{"compound": "(110)-oriented silicon with hydrogen surface termination outside the reaction site", "system": "band of the Si-Cl stretch of Cl bonded to Si (one mode per cell) at the reacting site before the step SiH2Cl* → SiH* + HCl(g) (at two bonded surface atoms (Si-SiH2Cl and Si-H)), 1.3 nm² per periodic cell", "method": "rev-vdW-DF2", "mean internuclear distance r of the bonds taking part in the stretch [Å]": 2.085}
{"compound": "(101)-oriented alpha-cristobalite SiO2 with 4.9 Q3 Si-OH surface sites per nm²", "system": "band of the symmetric N-C stretch of CH3 bonded to N (mixed with the rock of CH3 bonded to N; one mode per cell) at the reacting site after the step O-Hf(C5H5)(NMe2)2* → O-HfH(C5H5)(NMe2)* + MeN=CH2 (earlier: HfCp(NMe2)3 binds at O-H and loses NMe2 as HNMe2), 1.6 nm² per periodic cell", "method": "rev-vdW-DF2", "remark": "the product may have lower forms", "mean internuclear distance r of the bonds taking part in the stretch [Å]": 1.460}